Calculated properties

chlorinated (-111)-oriented slab of monoclinic HfO2 with 9.2 × 10¹⁴ chlorine atoms per cm², ligand transfer Cl* + Htfac → tfac* + HCl (tfac = trifluoroacetylacetonate), which hands tfac to a top Hf atom (originally bonded to 4 O and 3 Cl), cell area 1.31 nm² / r²SCAN+rVV10 (remark: includes the strain of a crowded layer) / Bader charge of the reacting Hf atom at the transition state 2.69 e / Bader charge of the reacting Cl atom at the transition state -0.55 e / Bader charge of the reacting H atom at the transition state 0.46 e